Simulation summary

r2SCAN+D4 predicts that the (0001) surface of Cu3Si [P63/mmc] (10.2 Å film) has a surface energy σ of 1.5 J m-2. DFT (PBEsol) predicts that SrRuSn3(100) [I4mm] (4.8 Å film) has a surface energy σ of 0.9 J m-2. WC predicts that the (010) surface of RbSb [P21/c] (7.2 Å film) (remark: doubtful: it includes the strain energy of another functional's geometry) has a surface energy σ of 0.3 J m-2. r2SCAN+SOC predicts that K2NaRhF6(110) [Fm-3m] (11.8 Å film) (remark: doubtful: it includes the strain energy of another functional's geometry) has a surface energy σ of 0.5 J m-2. r2SCAN meta-GGA gives Y3GeTe2(010) [C2/m] (12.7 Å film) a surface energy σ of 1.4 J m-2. DFT (PBEsol) gives the (010) surface of Y2CrMnO6 [P21/c] (5.6 Å film) (remark: not the ground state) a surface energy σ of 1.3 J m-2. HSE06 hybrid DFT predicts that Fe8Co2Si(100) [C2/m] (6.9 Å film) (remark: doubtful: it includes the strain energy of another functional's geometry) has a surface energy σ of 2.4 J m-2. r2SCAN meta-GGA predicts that BaRh2Sb(11-20) [R-3m] (6.7 Å film) has a surface energy σ of 1.0 J m-2. r2SCAN meta-GGA predicts that Ti2Ag3(110) [P4/nmm] (7.1 Å film) has a surface energy σ of 1.4 J m-2. DFT (PBEsol) predicts that Mo6Ag(010) [Fmmm] (11.0 Å film) has a surface energy σ of 2.7 J m-2. HSE06 hybrid DFT predicts that MnCo4Ni4(100) [I4/mmm] (14.8 Å film) (remark: doubtful: it includes the strain energy of another functional's geometry) has a surface energy σ of 2.0 J m-2. LAK gives Sc2BiSbO8(010) [Cmmm] (10.4 Å film) (remark: doubtful: it includes the strain energy of another functional's geometry) a surface energy σ of 0.9 J m-2. HSE06 hybrid DFT predicts that Ba3Ag5(110) [Cmcm] (8.9 Å film) (remark: doubtful: it includes the strain energy of another functional's geometry) has a surface energy σ of 0.6 J m-2. r2SCAN+rVV10 gives Sc3RhAl3Si2(10-10) [P-62m] (17.1 Å film) a surface energy σ of 1.7 J m-2. HSEsol predicts that Pd4AuCu(101) [P4/mmm] (10.7 Å film) (remark: doubtful: it includes the strain energy of another functional's geometry) has a surface energy σ of 1.7 J m-2. r2SCAN meta-GGA gives MgAgBi(110) [F-43m] (16.4 Å film) a surface energy σ of 0.6 J m-2. r2SCAN meta-GGA predicts that TiVN(11-20) [P3m1] (7.2 Å film) (remark: doubtful) has a surface energy σ of 2.9 J m-2. HSE06 hybrid DFT predicts that the (001) surface of NiZnAs [P4/nmm] (22.1 Å film) (remark: doubtful: it includes the strain energy of another functional's geometry) has a surface energy σ of 1.0 J m-2. DFT (PBEsol) predicts that CoCu4Al5(100) [C2/m] (10.0 Å film) has a surface energy σ of 1.8 J m-2. HSE06 hybrid DFT gives the (110) surface of monoclinic AlNbO4 [C2/m] (3.6 Å film) a surface energy σ of 0.8 J m-2. DFT (PBEsol) gives BaAuZnGa2(100) [I-4m2] (9.2 Å film) a surface energy σ of 0.8 J m-2. DFT (PBEsol) gives MgAg2GeTe4(100) [I-42m] (6.3 Å film) a surface energy σ of 0.2 J m-2. WC gives AlBiS2(010) [P2/c] (10.5 Å film) (remark: doubtful: it includes the strain energy of another functional's geometry) a surface energy σ of 0.6 J m-2. HSE06 hybrid DFT gives Rb2TeAt6(101) [I4/m] (20.2 Å film) a surface energy σ of 0.0 J m-2.